DFT results

| Compound | Space group | System | Theory | Remark | Result |
|---|---|---|---|---|---|
| Cu2AgSc2 | I4/mmm, No. 139 | - | GGA-PBEsol | - | heat of formation -0.25 eV per atom |
| Sn2Mn2Sm | I4/mmm, No. 139 | - | SCAN+rVV10 | doubtful: it includes the strain energy of another functional's geometry | heat of formation -0.41 eV per atom |
| θ-TaN | P-6m2 | -3.6% biaxial strain in the (10-10) plane | HSE03 | doubtful | computed direct band gap 0.672 eV |
| CdZnCa4 | P4/nmm, No. 129 | - | r²SCAN | doubtful: it includes the strain energy of another functional's geometry | heat of formation -0.21 eV per atom |
| MgRbSb | P4/nmm, No. 129 | - | HSE | - | K0 22 GPa |
| CO | Pnma, No. 62 | - | HSE06+D3 | - | CBM effective mass 1.43 mₑ |
| Ni2Au | P-3m1 | on the lattice of Rh2Au | PBEsol+DMFT | - | largest persistent d-electron local moment in the paramagnet 0.559 Bohr magnetons; instantaneous d-shell moment (maximum over sites) 1.044 Bohr magnetons; mass enhancement m*/m 4.074 |
| PbHgLu | P6_3/mmc, No. 194 | - | GGA-PBEsol | doubtful: the cell's symmetry or starting geometry may have kept it from a lower structure | mean atomic volume 24.6 Å^3/atom |